With r2SCAN+rVV10//rev-vdW-DF2, we obtain for Mo(HN(CH3)2)(NH2) adsorbed on Mo/N-terminated β-Mo2N(001) (remark: the same calculation in rev-vdW-DF2 missed its lab check) a formation energy relative to Mo(s), CH4(g), NH3(g) and H2(g) of 1.01 eV. With HISS, we obtain for Cl interstitial defect in a low-density amorphous InGaZnO4 network (5.53 g cm⁻³) (at a site hosting a chloride anion at q = -1, Cl coordinated to two Zn (2.24 Å, 2.36 Å), EF = EC, ½Cl2 reference) (remark: a learned potential made the glass; not checked against measurements; one site in one model) a defect formation energy, q = -1 of -1.80 eV. With rev-vdW-DF2, we obtain for CH3NHC on Si-terminated MnP-type RhSi(011), axes b < a < c (remark: this method missed its lab check) a formation energy taking CH4(g), NH3(g) and H2(g) as reference states of 2.59 eV. Calculations on Ru(0001) with adsorbed Ru(PF2)(PF3)2 with RPBE//rev-vdW-DF2 (remark: the same calculation in rev-vdW-DF2 missed its lab check) yield a formation energy relative to Ru(s), HF(g), PH3(g) and H2(g) of -5.04 eV. With rev-vdW-DF2, we obtain for cyclo[CH2CH2CHCHCH]* on Mo(110) (remark: this method missed its lab check) a formation energy relative to CH4(g) and H2(g) of 3.40 eV. Calculations on Cu(111) with adsorbed CHCHO with rev-vdW-DF2 (remark: this method missed its lab check) yield a formation energy taking CH4(g), H2O(g) and H2(g) as reference states of 3.15 eV. With r²SCAN, we obtain for one added water molecule (whole or as two hydroxyls) in amorphous In-Zn oxide (In:Zn = 1:2) (mean over sites beside voids, Fermi level at the conduction band minimum, against water vapour) (remark: a learned potential made the glass; not checked against measurements, and a related check on crystals missed; without dispersion) a formation energy (charge 0, as two hydroxyls) of -1.14 eV and a formation energy (charge 0, as a whole molecule) of -0.47 eV. With rev-vdW-DF2, we obtain for the Ir(c-CCHCHCHCH)(CH2CHCHCH2) adsorbate on the (211) facet of Ir (remark: this method missed its lab check) a ΔEf (vs. Ir(s), CH4(g), H2(g)) of 5.85 eV. With HSE06 (relaxed in HSE06), we obtain for chlorine interstitial defect in amorphous In-Ga-Zn oxide of metal composition In:Ga:Zn = 3:1:1 (at a site hosting a chloride anion at q = -1, Cl coordinated to two In (2.62 Å, 2.80 Å), EF = EC, ½Cl2 reference) (remark: a learned potential made the glass; not checked against measurements; one site in one model) a defect formation energy, q = -1 of -0.39 eV. With rev-vdW-DF2, we obtain for Ta(HF)(NH) adsorbed on the N-terminated (10-11) surface of ε-TaN (remark: this method missed its lab check; some starts fell apart, so it may be short-lived) a formation energy relative to Ta(s), HF(g), NH3(g) and H2(g) of -1.19 eV. Calculations on Cl interstitial in an amorphous In-Zn mixed oxide (In:Zn = 2:1 by moles of metal) (site optimized at q = -1 to chloride, Cl bound to Zn, In and In neighbors at 2.60, 2.62 and 2.86 Å respectively, εF at the CBM, Cl chemical potential from ½Cl2) with HISS (remark: a learned potential made the glass; not checked against measurements; one site in one model; includes a lasting rearrangement of the glass) yield a defect formation energy, q = -1 of -1.52 eV. Calculations on acac adsorbed on Co/Si-terminated CoSi(100) precovered with 15.4 Si per nm² (1.56 nm² cell, acac: acetylacetonate) with optB88-vdW//rev-vdW-DF2 (remark: the same calculation in rev-vdW-DF2 missed its lab check on clean surfaces; the surface itself rearranges; an adsorbed state may be short-lived; the layer is metastable) yield a formation energy taking CH4(g), H2O(g) and H2(g) as reference states of 3.38 eV. Calculations on the molecular N2 interstitial defect in amorphous InZnO (In/Zn = 5/1) (EF = EC, N2 gas reference, site bordering a void, molecular N2 for q = 0, one N without metal bonds, the other with N–In bond length 2.56 Å) with HSE06 (relaxed in HSE06) (remark: a learned potential made the glass; not checked against measurements; without dispersion; one site in one model) yield a defect formation energy, q = 0 of 1.31 eV. With rev-vdW-DF2, we obtain for the Hf(NH)Cl4 adsorbate on the Hf/N-terminated HfN(100) facet (remark: this method missed its lab check; the program warned about an electronic state) a formation energy relative to Hf(s), HCl(g), NH3(g) and H2(g) of -11.06 eV. With r2SCAN+rVV10//rev-vdW-DF2, we obtain for SiHCl on the Si-terminated IrSi(011) surface (axes b < a < c) (remark: the same calculation in rev-vdW-DF2 missed its lab check) a formation energy taking SiH4(g), HCl(g) and H2(g) as reference states of -2.53 eV. With r2SCAN+rVV10//rev-vdW-DF2, we obtain for CHCHCHCC adsorbed on Al-terminated RuAl(100) precovered with 5.6 Cl per nm² (1.07 nm² cell) (remark: the same calculation in rev-vdW-DF2 missed its lab check on clean surfaces; the surface itself rearranges; the search may have missed a lower arrangement of the layer) a formation energy relative to CH4(g) and H2(g) of 7.47 eV and an adsorption energy difference from the bare surface (positive if weaker) of -0.43 eV. Calculations on the SiH3 adsorbate on the Ni/Si-terminated NiSi(111) slab with a pre-existing Si adlayer of 2.6 atoms nm⁻² (1.16 nm² of surface per periodic cell) with rev-vdW-DF2 (remark: this method missed its lab check on clean surfaces) yield a formation energy relative to SiH4(g) and H2(g) of -0.63 eV and an adsorption energy difference from the bare surface (positive if weaker) of 0.25 eV. Calculations on adsorbed CH3CHC on Al-terminated Al3Ti(110) with r2SCAN+rVV10//rev-vdW-DF2 (remark: the same calculation in rev-vdW-DF2 missed its lab check) yield a formation energy relative to CH4(g) and H2(g) of 3.25 eV. Calculations on self-trapped holes (a peroxide at charge +2) in amorphous In-Ga oxide (In:Ga = 1:1) (on atoms within a few Å of an O site at the top of the valence band, originally bonded to Ga at 1.88 Å, In at 2.06 Å, In at 2.08 Å, Fermi level at the conduction band minimum, against the perfect film) with HISS (remark: a learned potential made the glass; not checked against measurements, and a related check on crystals missed; one site in one model) yield a defect formation energy, q = +2 of 4.45 eV. Calculations on F on O's site in amorphous In-Ga-Zn oxide (In:Ga:Zn = 2:1:1) (at an O site originally bonded to Ga at 1.87 Å, In at 2.10 Å, In at 2.25 Å, Fermi level at the conduction band minimum, against ½F2 and ½O2) with r²SCAN (remark: a learned potential made the glass; not checked against measurements; one site in one model; in a larger cell the conduction band may take its electrons) yield a defect formation energy, q = -1 of 0.89 eV. Calculations on a substitutional chlorine impurity (Cl_O) in amorphous In-Ga-Zn-O of composition In:Ga:Zn = 1:3:6 (O site coordinated by one Ga (1.85 Å), two Zn (1.96, 2.05 Å) and one In (2.63 Å) in the pristine host, Fermi level at CBM, relative to ½Cl2 and ½O2) with r²SCAN (remark: a learned potential made the glass; not checked against measurements; one site in one model) yield a defect formation energy, q = +1 of 1.58 eV. Calculations on Ti(CH2)(CH3)Cp2 adsorbed on N/Ti-terminated TiN(100) with r2SCAN+rVV10//rev-vdW-DF2 (remark: the same calculation in rev-vdW-DF2 missed its lab check) yield a ΔEf (vs. Ti(s), CH4(g), H2(g)) of 12.34 eV. With DD-PBE0, we obtain for a substitutional nitrogen impurity (N_O) in an amorphous oxide of In and Ga in the atomic ratio 3:1 (O site initially coordinated by four In (2.15, 2.16, 2.17, 2.21 Å), Fermi level at the CBM, chemical potentials from ½N2 and ½O2) (remark: a learned potential made the glass; not checked against measurements, and a related check on crystals missed; one site in one model; includes a lasting rearrangement of the glass) a defect formation energy, q = +1 of 6.33 eV. Calculations on F on O's site in amorphous In-Ga-Zn oxide (In:Ga:Zn = 2:1:2) (at an O site originally bonded to Ga at 1.90 Å, Zn at 2.05 Å, Zn at 2.05 Å, Zn at 2.05 Å, Fermi level at the conduction band minimum, against ½F2 and ½O2) with HISS (remark: a learned potential made the glass; not checked against measurements; one site in one model; includes a lasting rearrangement of the glass) yield a defect formation energy, q = -1 of 1.23 eV.